Calculated properties

tetragonal MgScCo4B4 [P4/mmm], neutral antisite Co on the B sublattice (site 1 of 2), 40-atom supercell by r2SCAN+rVV10 → near-Fermi-level density of states (DOS, window half-width ≈ 0.4 eV) 0.482 states/eV per atom
hexagonal YFe3Ni2 [P6/mmm], neutral vacant Y site, 36-atom supercell by r2SCAN → near-Fermi-level density of states (DOS, window half-width ≈ 0.4 eV) 0.788 states/eV per atom, DOS spin polarization near EF -64.30 %, net spin magnetization integrated over the cell 53.92 μ_B, highest spin magnetic moment among all atomic sites 2.929 μ_B
Ba2Ru7O18 [P-1] by mTASK (remark: doubtful) → near-Fermi-level density of states (DOS, window half-width ≈ 0.4 eV) 0.275 states/eV per atom, DOS spin polarization near EF -13.56 %, highest spin magnetic moment among all atomic sites 1.745 μ_B
orthorhombic Y4Pd3Cu [Pmm2] by LDA → near-Fermi-level density of states (DOS, window half-width ≈ 0.4 eV) 0.686 states/eV per atom